Task: estimate the r2SCAN+rVV10 result for Mg₃GeSe₄ (R3m).
Answer: mean mass of the heavier carrier 0.22 mₑ

Q: What does r2SCAN+rVV10 give for indium monoselenide (R3̄m)?
A: The mean mass of the heavier carrier is 0.30 mₑ.

Task: estimate the r2SCAN+rVV10 result for needle-like SrHfSe3 (Pnma).
Answer: mean mass of the heavier carrier 0.51 mₑ

Q: What does r2SCAN give for Ca3AsN (Pnma)?
A: The mean mass of the heavier carrier is 0.53 mₑ.

Task: estimate the r2SCAN result for LiSi₂P₃ (Cc).
Answer: mean mass of the heavier carrier 0.72 mₑ

Q: What does r2SCAN+rVV10 give for ZnGeSbP (P222₁)?
A: The mean mass of the heavier carrier is 0.35 mₑ.

Task: estimate the r2SCAN result for BaGaSbO (Cmcm).
Answer: mean mass of the heavier carrier 0.58 mₑ

Q: What does r2SCAN+rVV10 give for alpha-stannous tungstate?
A: The mean mass of the heavier carrier is 2.40 mₑ.

Q: What does r2SCAN+rVV10 give for Li₄AgCl₅ (C2/m)?
A: The mean mass of the heavier carrier is 3.30 mₑ and the ratio of the heavier carrier's mean mass to the lighter one's is 5.50.

Q: What does r2SCAN+rVV10 give for BaPb₄S₅ (I4/m)?
A: The mean mass of the heavier carrier is 0.48 mₑ.

Q: What does r2SCAN+rVV10 give for Na₂CaSbH (P4/mmm)?
A: The mean mass of the heavier carrier is 0.46 mₑ and the contrast between the electrons' and the holes' directions is 1.6.

Task: estimate the r2SCAN+rVV10 result for NaCaI₃ (R3c).
Answer: mean mass of the heavier carrier 1.87 mₑ and ratio of the heavier carrier's mean mass to the lighter one's 2.11

Q: What does r2SCAN+rVV10 give for chalcopyrite zinc silicon arsenide (I4̄2d)?
A: The mean mass of the heavier carrier is 0.35 mₑ.

Task: estimate the r2SCAN+rVV10 result for In₃SeS₂ (Cm).
Answer: mean mass of the heavier carrier 0.39 mₑ